Calculated properties

Within MACE-MPA-0 (machine-learned potential), a neutral Y antisite on the La site in tetragonal La2Y2O (space group P4/mmm, no. 123) (30-atom supercell, elemental reference states) is found to have an E_f of 0.24 eV.

A neutral Ir antisite on the Ta site in tetragonal ZrTa2Ir9 (space group P4/mmm, no. 123) (24-atom supercell, elemental reference states) was studied in PBEsol, where its E_f equals 3.64 eV.

Within PBEsol, a neutral vacant Sn site (site 2 of 2) in orthorhombic SnGe2Si2 (space group Imm2, no. 44) (30-atom supercell, elemental reference states) is found to have an E_f of 2.40 eV.

A neutral P antisite on the In site in rhombohedral InAl4P4Sb (space group R3m, no. 160) (40-atom supercell, elemental reference states) was studied in r2SCAN, where its E_f equals 2.29 eV.

A neutral vacant N site (site 5 of 7) in monoclinic Ga4Al3N7 (space group Cm, no. 8) (28-atom supercell, elemental reference states) was studied in HSE06 (remark: doubtful: it includes the strain energy of another functional's geometry), where its E_f equals 4.57 eV.

Within HSE06, a neutral Mg antisite on the Al site in monoclinic CaMg8Al4 (space group C2/m, no. 12) (26-atom supercell, elemental reference states) (remark: doubtful: it includes the strain energy of another functional's geometry) is found to have an E_f of 0.26 eV.

A neutral Y vacancy in YCo3Cu2 (space group P6/mmm) (36-atom cell, from the pure elements) was studied in SevenNet-l3i5 (machine-learned potential), where its E_f equals 3.69 eV.

A neutral O vacancy (site 3 of 8) in HfTi3O8 (space group Cm) (36-atom cell, from the pure elements) was studied in MACE-MPA-0 (machine-learned potential), where its E_f equals 4.88 eV.

A neutral vacant F site in PdF2-type CoF2 (F-rich environment, 24 atoms per supercell) was studied in PBEsol (remark: not the ground state), where its E_f equals 4.16 eV.

Within r2SCAN, a neutral vacant Mg site (site 2 of 2) in trigonal Mg2HgZnTe4 (space group P3m1, no. 156) (32-atom supercell, elemental reference states) is found to have an E_f of 3.75 eV.

Within HSE06, a neutral vacant S site (next to 1 Cu, 2 Sc and 1 Sn) in orthorhombic ScCuSnS3 (space group Cmc2_1, no. 36) (36-atom supercell, elemental reference states) (remark: doubtful: it includes the strain energy of another functional's geometry) is found to have an E_f of 3.02 eV.

A neutral vacant In site in orthorhombic AuAg5In2 (space group Pbam, no. 55) (32-atom supercell, elemental reference states) was studied in PET-MAD-S 1.6 (machine-learned potential), where its E_f equals 1.05 eV.

A neutral vacant Sn site (next to 4 Sn) in trigonal Sn3Si5 (space group P3m1, no. 156) (Sn-rich environment, 32 atoms per supercell) was studied in PBEsol, where its E_f equals -0.38 eV.

Within r2SCAN, a neutral La antisite on the Au site in orthorhombic LaAuOS (space group Cmme, no. 67) (32-atom supercell, elemental reference states) is found to have an E_f of -1.67 eV.

A neutral Si antisite on the Sn site in tetragonal BaPdSnSi2 (space group I4mm, no. 107) (25-atom supercell, elemental reference states) was studied in PET-OMat-S (machine-learned potential), where its E_f equals -0.02 eV.

Within r2SCAN+rVV10, a neutral S vacancy (site 1 of 3) in PdNb2S6 (space group C2/m) (27-atom cell, from the pure elements) is found to have an E_f of 2.63 eV.

A neutral N vacancy (site 3 of 6) in In7N6As (space group P1) (28-atom cell, from the pure elements) was studied in r2SCAN, where its E_f equals 1.60 eV.

A neutral vacant Ga site (10-fold site) in tetragonal BaZn2Ga6 (space group P4/mmm, no. 123) (36-atom supercell, elemental reference states) was studied in r2SCAN, where its E_f equals -0.25 eV.

A neutral vacant Ga site (site 2 of 2) in tetragonal MgIr4NiGa2 (space group P4/mmm, no. 123) (32-atom supercell, elemental reference states) was studied in r2SCAN, where its E_f equals 3.87 eV.

Within r2SCAN, a neutral In antisite on the Au site (site 1 of 3) in tetragonal Ca2Au4InAl3 (space group P-4m2, no. 115) (30-atom supercell, elemental reference states) is found to have an E_f of 0.94 eV.

Within SevenNet-l3i5 (machine-learned potential), a neutral Al antisite on the S site (site 2 of 3) in monoclinic Li5AlS4 (space group P2_1/m, no. 11) (40-atom supercell, elemental reference states) is found to have an E_f of 5.16 eV.

Within LDA, a neutral C vacancy (next to 1 Ge and 3 Si) in GeSi3C (space group Cm) (40-atom cell, from the pure elements) (remark: doubtful: it includes the strain energy of another functional's geometry) is found to have an E_f of -1.25 eV.

Within MACE-MPA-0 (machine-learned potential), a neutral vacant Zn site (next to 1 Se and 3 Te) in rhombohedral Cd5Zn2Se3Te4 (space group R3m, no. 160) (42-atom supercell, elemental reference states) is found to have an E_f of 1.86 eV.

A neutral Ga antisite on the Ni site (site 2 of 5) in tetragonal CrNi14Ga (space group P4/mmm, no. 123) (32-atom supercell, elemental reference states) was studied in PBEsol, where its E_f equals -1.32 eV.